orthorhombic Al2Au5Mn (space group Pbam, no. 55)
functional: r2SCAN meta-GGA
field gradient Vzz (Mn): 1.34 ×10²¹ V/m²
field gradient's asymmetry (Mn): 0.21
quadrupole coupling size (Mn): 10.7 MHz
highest NQR line (Mn): 3.17 MHz
field gradient Vzz (Al): -0.70 ×10²¹ V/m²
field gradient's asymmetry (Al): 0.45

tetragonal Sn2Ni9Sc (space group P4/mmm, no. 123)
functional: r2SCAN meta-GGA
mean Bader charge (Sc): 1.51 e
mean Bader charge (Ni): -0.29 e
mean Bader charge (Sn): 0.57 e

tetragonal TcCs2I5Cl (space group I4mm, no. 107)
functional: HSE06 hybrid DFT
theoretical least direct gap: 1.91 eV

orthorhombic Nb2BaNa2O7 (space group Imm2, no. 44)
functional: r2SCAN meta-GGA
mean Bader basin volume (Na): 8.3 Å³
mean Bader basin volume (Ba): 21.0 Å³
mean Bader basin volume (Nb): 9.4 Å³
mean Bader basin volume (O): 15.3 Å³

YAuIn (space group P-62m)
functional: r2SCAN meta-GGA
shear modulus: 45.0 GPa
Young's modulus: 116 GPa
Poisson ratio: 0.29
density: 9.74 g/cm³
hydrostatic bulk modulus: 92.7 GPa
universal anisotropy index: 1.1

trigonal Mg2LaP2 (space group P-3m1, no. 164)
functional: r2SCAN meta-GGA
mean Bader basin volume (La): 23.6 Å³
mean Bader basin volume (Mg): 6.4 Å³
mean Bader basin volume (P): 37.6 Å³

monoclinic Hf4Ca4O11 (space group Pm, no. 6)
functional: r2SCAN meta-GGA
electron mass (at 44° from the normal to the ab plane): 0.40 m_e
electron mass (along b): 1.5 m_e
electron mass (at 44° from a): 2.8 m_e

monoclinic Nb6CP2 (space group P21/c, no. 14)
functional: r2SCAN meta-GGA
permittivity at 633 nm (ε1): 1.8
permittivity at 633 nm (ε2): 25